DFT results

1. amorphous SiO2 with 4.1 OH per 100 Å² of surface, reaction O-H* + AlCl3 → O-AlCl2* + HCl at a full inhibitor layer of (dimethylamino)trimethylsilane (bound by SiMe3(NMe2) + H* → SiC3H9* + C2H7N; 2.8 per nm²), less one molecule per cell,, surface cell area 1.45 nm², p = 10 Pa: transition-state theory on r2SCAN+rVV10 (remark: not checked against measurements; one patch of a glass that a learned potential made; the slab has a lower form; with estimated vibrations) Ea(from adsorbed state, 250 °C) in the Arrhenius rate law 0.62 eV, log10 of the pre-exponential factor for the reaction from the adsorbed state in s⁻¹ at 250 °C 13.1, log10 of the first-order rate constant for reaction of the adsorbed species, in s⁻¹, at 250 °C 7.1, log10 of the rate constant of the reverse reaction in s⁻¹ at 250 °C 8.1, Arrhenius desorption energy E_des of the gaseous product, T = 250 °C 0.32 eV, log10 of the product desorption prefactor in s⁻¹ (250 °C) 15.7
2. am-InGaZnO4, Ga atom (bonded to 4 O; 3.91 Å from the defect) at an O vacancy (charge +2; the missing O was bonded to 2 In and 2 Zn; nearest metals Zn at 2.2 Å, In at 2.3 Å, In at 2.4 Å, Zn at 2.5 Å and Zn at 3.4 Å): DFT-r2SCAN (remark: not checked against measurements; a learned potential made the glass; without the cell's charged background, about 0.2 eV higher per unit of positive charge; with the core hole its sign may differ) Ga 1s XPS binding energy shift (initial-state approximation) referenced to the mean of all Ga sites in the defect-free film 0.02 eV, defect-induced initial-state shift in the Ga 1s binding energy of the same atom 0.07 eV